Simulation summary

Sc3Ir2Cu (space group P4/mmm) by PBEsol → arithmetic mean of the Voigt and Reuss shear moduli 67.40 GPa, Young's modulus (Voigt–Reuss–Hill average) 174.8 GPa, c$_{11}$ 238.6 GPa, c$_{12}$ 94.20 GPa, c$_{13}$ 106.3 GPa, c$_{33}$ 203.2 GPa